Crystal, Case, Theory, Remark, Result
In-Ga-O in the amorphous phase (In:Ga at. ratio 1:5), "Ga atom (bonded to 4 O; 3.10 Å from the defect) at an O vacancy holding one H (charge -1; as H on metal; the missing O was bonded to 3 Ga; nearest metals Ga at 1.6 Å, In at 1.8 Å, Ga at 2.1 Å, Ga at 3.1 Å and Ga at 3.4 Å)", HSE06 on r2SCAN geometries, "such values missed their lab check; a learned potential made the glass; metals trap two of the electrons, and in HSE06 such forms are almost never as stable as charge +1; the sign means little, as η is near 1", ⁷¹Ga NMR quadrupolar coupling parameter C_Q 23.6 MHz
amorphous phase of In-Ga-Zn-O with 2:1:1 cation stoichiometry, "Ga atom (bonded to 4 O; 3.28 Å from the defect) at interstitial H (charge -1; as H on metal; nearest metals Ga at 1.6 Å, In at 2.1 Å, Ga at 2.9 Å, Ga at 3.3 Å and Ga at 3.7 Å)", HSE06 on r2SCAN geometries, such values missed their lab check; a learned potential made the glass; usually not the lowest form at this charge; includes a lasting rearrangement of the glass, ⁷¹Ga NMR quadrupolar coupling parameter C_Q 4.9 MHz
amorphous phase of In-Ga-Zn-O with 4:1:1 cation stoichiometry, "Ga atom (bonded to 5 O; 3.44 Å from the defect) at interstitial H (charge +1; as a hydroxyl; nearest metals In at 2.7 Å, In at 2.8 Å, In at 2.9 Å, In at 3.0 Å and In at 3.1 Å)", HSE06 on r2SCAN geometries, such values missed their lab check; a learned potential made the glass; includes a lasting rearrangement of the glass, ⁷¹Ga NMR quadrupolar coupling parameter C_Q 15.7 MHz
amorphous In-Ga-Zn oxide (In:Ga:Zn = 5:1:3), "Ga atom (bonded to 4 O; 3.78 Å from the defect) at an O vacancy holding one H (charge +1; as H on metal; the missing O was bonded to 3 In and 1 Zn; nearest metals Zn at 1.8 Å, In at 2.2 Å, In at 2.3 Å, In at 2.5 Å and In at 3.6 Å)", r2SCAN, such values missed their lab check; a learned potential made the glass, ⁷¹Ga NMR quadrupolar coupling parameter C_Q 14.9 MHz; asymmetry ηQ of the quadrupole coupling tensor 0.60
amorphous InGaZnO4 cooled from the melt at 3 K/ps, "Ga atom (bonded to 5 O at 1.86 to 2.07 Å), defect-free, quenched sample 4", LAK on r2SCAN geometries, such values missed their lab check; a learned potential made the glass, ⁷¹Ga NMR quadrupolar coupling parameter C_Q -18.4 MHz
amorphous phase of In-Ga-Zn-O with 1:2:1 cation stoichiometry, "Ga atom (bonded to 4 O at 1.83 to 1.91 Å), defect-free, quenched sample 4", HSE06 on r2SCAN geometries, such values missed their lab check; a learned potential made the glass, ⁷¹Ga NMR quadrupolar coupling parameter C_Q -18.4 MHz
amorphous phase of In-Ga-Zn-O with 3:1:2 cation stoichiometry, "Ga atom (bonded to 4 O; 3.68 Å from the defect) at an O vacancy holding one H (charge -1; as H on metal; the missing O was bonded to 2 In and 1 Ga; nearest metals Ga at 1.8 Å, In at 2.2 Å, In at 2.4 Å, Ga at 3.4 Å and Zn at 3.5 Å)", LAK on r2SCAN geometries, "such values missed their lab check; a learned potential made the glass; it may ionize in a larger cell; metals trap two of the electrons, and in HSE06 such forms are almost never as stable as charge +1", ⁷¹Ga NMR quadrupolar coupling parameter C_Q -14.1 MHz
Ga-Zn-O in the amorphous phase (Ga:Zn at. ratio 5:1), "Ga atom (bonded to 4 O at 1.77 to 1.88 Å) (the higher in coupling of 2 such), defect-free, quenched sample 2", HSE06 on r2SCAN geometries, such values missed their lab check; a learned potential made the glass, ⁷¹Ga NMR quadrupolar coupling parameter C_Q -21.6 MHz
amorphous In-Ga-Zn oxide (In:Ga:Zn = 1:1:4), "Ga atom (bonded to 4 O at 1.84 to 1.90 Å), defect-free, quenched sample 1", r2SCAN with semicore states, such values missed their lab check; a learned potential made the glass, ⁷¹Ga NMR quadrupolar coupling parameter C_Q 35.4 MHz
In-Ga-O in the amorphous phase (In:Ga at. ratio 1:2), "Ga atom (bonded to 5 O; 2.44 Å from the defect) at an O vacancy holding two H (charge +2; as one H on metal and a hydroxyl; the missing O was bonded to 4 Ga; nearest metals Ga at 1.8 Å, Ga at 2.0 Å, Ga at 2.2 Å, Ga at 2.2 Å and Ga at 3.3 Å)", LAK on r2SCAN geometries, such values missed their lab check; a learned potential made the glass, ⁷¹Ga NMR quadrupolar coupling parameter C_Q 18.5 MHz
amorphous phase of In-Ga-Zn-O with 2:2:1 cation stoichiometry, "Ga atom (bonded to 4 O; 2.60 Å from the defect) at interstitial H (charge -1; as H on metal; nearest metals In at 1.7 Å, Ga at 2.5 Å, Ga at 2.6 Å, Zn at 3.2 Å and Ga at 3.3 Å)", r2SCAN, such values missed their lab check; a learned potential made the glass; usually not the lowest form at this charge; includes a lasting rearrangement of the glass, ⁷¹Ga NMR quadrupolar coupling parameter C_Q 17.3 MHz; asymmetry ηQ of the quadrupole coupling tensor 0.65
amorphous-phase Ga2O3, "Ga atom (bonded to 5 O; 2.86 Å from the defect) at interstitial H (charge -1; as H on metal; nearest metals Ga at 1.6 Å, Ga at 2.8 Å, Ga at 2.9 Å, Ga at 3.0 Å and Ga at 3.2 Å)", r2SCAN, such values missed their lab check; a learned potential made the glass; usually not the lowest form at this charge, ⁷¹Ga NMR quadrupolar coupling parameter C_Q -11.3 MHz; asymmetry ηQ of the quadrupole coupling tensor 0.77
In-Ga-O in the amorphous phase (In:Ga at. ratio 1:1), "Ga atom (bonded to 5 O at 1.85 to 2.07 Å), defect-free, quenched sample 1", HSE06 on r2SCAN geometries, "such values missed their lab check; a learned potential made the glass; the sign means little, as η is near 1", ⁷¹Ga NMR quadrupolar coupling parameter C_Q -18.5 MHz
amorphous phase of In-Ga-Zn-O with 3:2:1 cation stoichiometry, "Ga atom (bonded to 4 O; 3.20 Å from the defect) at an O vacancy holding two H (charge +2; as one H on metal and a hydroxyl; the missing O was bonded to 2 In and 1 Zn; nearest metals In at 1.9 Å, Zn at 2.3 Å, In at 2.6 Å, Ga at 2.9 Å and Ga at 3.3 Å)", r2SCAN, such values missed their lab check; a learned potential made the glass, ⁷¹Ga NMR quadrupolar coupling parameter C_Q -11.3 MHz; asymmetry ηQ of the quadrupole coupling tensor 0.61
amorphous In-Ga-Zn oxide (In:Ga:Zn = 1:3:2), "Ga atom (neighbours O at 1.81, 1.81, 1.85 and 1.94 Å; nearest metal Ga at 2.99 Å; 1.97 Å from the defect) at an O vacancy (charge +2; the missing O was bonded to 2 In and 1 Ga; nearest metals Ga at 2.0 Å, Ga at 2.4 Å, In at 2.4 Å, In at 3.0 Å and Ga at 3.0 Å)", HSE06 on r2SCAN geometries, such values missed their lab check; a learned potential made the glass; includes a lasting rearrangement of the glass, ⁷¹Ga NMR quadrupolar coupling parameter C_Q 19.4 MHz; asymmetry ηQ of the quadrupole coupling tensor 0.33
amorphous phase of In-Ga-Zn-O with 10:1:1 cation stoichiometry, "Ga atom (bonded to 4 O at 1.82 to 1.86 Å), defect-free, quenched sample 2", LAK on r2SCAN geometries, such values missed their lab check; a learned potential made the glass, ⁷¹Ga NMR quadrupolar coupling parameter C_Q 11.1 MHz
amorphous phase of In-Ga-Zn-O with 2:1:3 cation stoichiometry, "Ga atom (bonded to 4 O; 3.21 Å from the defect) at an O vacancy holding two H (charge 0; as two H on metals; the missing O was bonded to 1 In, 1 Ga and 2 Zn; nearest metals Ga at 1.9 Å, Zn at 2.1 Å, Zn at 2.1 Å, In at 2.4 Å and Zn at 3.3 Å)", LAK on r2SCAN geometries, such values missed their lab check; a learned potential made the glass, ⁷¹Ga NMR quadrupolar coupling parameter C_Q 9.8 MHz
amorphous phase of In-Ga-Zn-O with 1:4:1 cation stoichiometry, "Ga atom (bonded to 4 O; 2.83 Å from the defect) at interstitial H (charge +1; as a hydroxyl; nearest metals Ga at 2.5 Å, Ga at 2.5 Å, Ga at 2.7 Å, Ga at 2.7 Å and Ga at 2.8 Å)", HSE06 on r2SCAN geometries, such values missed their lab check; a learned potential made the glass, ⁷¹Ga NMR quadrupolar coupling parameter C_Q 21.0 MHz
amorphous In-Ga-Zn oxide (In:Ga:Zn = 3:1:1), "Ga atom (bonded to 4 O at 1.79 to 1.87 Å), defect-free, quenched sample 4", HSE06 on r2SCAN geometries, such values missed their lab check; a learned potential made the glass, ⁷¹Ga NMR quadrupolar coupling parameter C_Q -18.9 MHz
Ga-Zn-O in the amorphous phase (Ga:Zn at. ratio 1:1), "Ga atom (with a share of the trapped electrons; neighbours O at 1.85, 1.87 and 1.93 Å; nearest metal Ga at 2.38 Å; 4.27 Å from the defect) at interstitial H (charge -1; as a hydroxyl; nearest metals Ga at 2.2 Å, Ga at 2.4 Å, Zn at 2.4 Å, Zn at 2.6 Å and Zn at 2.7 Å)", LAK on r2SCAN geometries, "such values missed their lab check; a learned potential made the glass; metals trap two of the electrons, and in HSE06 such forms are almost never as stable as charge +1; includes a lasting rearrangement of the glass", ⁷¹Ga NMR quadrupolar coupling parameter C_Q -27.1 MHz; asymmetry ηQ of the quadrupole coupling tensor 0.24
amorphous phase of In-Ga-Zn-O with 1:3:6 cation stoichiometry, "Ga atom (bonded to 4 O; 3.64 Å from the defect) at an O vacancy holding two H (charge 0; as two H on metals; the missing O was bonded to 1 Ga and 3 Zn; nearest metals Zn at 2.0 Å, Zn at 2.1 Å, Ga at 2.6 Å, Zn at 2.8 Å and Zn at 3.3 Å)", r2SCAN, such values missed their lab check; a learned potential made the glass, ⁷¹Ga NMR quadrupolar coupling parameter C_Q -23.2 MHz; asymmetry ηQ of the quadrupole coupling tensor 0.66
amorphous Ga-Zn oxide (Ga:Zn = 2:1), "Ga atom (with a share of the trapped electrons; neighbours O at 1.89 and 1.90 Å; H at 1.58 Å; nearest metal Ga at 2.40 Å; 1.3 Å from the defect) at an O vacancy holding one H (charge -1; as H on metal; the missing O was bonded to 2 Ga and 1 Zn; nearest metals Ga at 1.3 Å, Ga at 2.0 Å, Zn at 2.1 Å, Ga at 3.1 Å and Ga at 3.3 Å)", r2SCAN, "such values missed their lab check; a learned potential made the glass; metals trap two of the electrons, and in HSE06 such forms are almost never as stable as charge +1", ⁷¹Ga NMR quadrupolar coupling parameter C_Q -21.0 MHz; asymmetry ηQ of the quadrupole coupling tensor 0.89
amorphous In-Ga-Zn oxide (In:Ga:Zn = 4:2:3), "Ga atom (bonded to 5 O at 1.86 to 2.14 Å), defect-free, quenched sample 3", HSE06 on r2SCAN geometries, such values missed their lab check; a learned potential made the glass, ⁷¹Ga NMR quadrupolar coupling parameter C_Q -18.9 MHz
In-Ga-O in the amorphous phase (In:Ga at. ratio 3:1), "Ga atom (bonded to 4 O at 1.80 to 1.92 Å) (the higher in coupling of 2 such), defect-free, quenched sample 3", r2SCAN with semicore states, such values missed their lab check; a learned potential made the glass, ⁷¹Ga NMR quadrupolar coupling parameter C_Q 22.7 MHz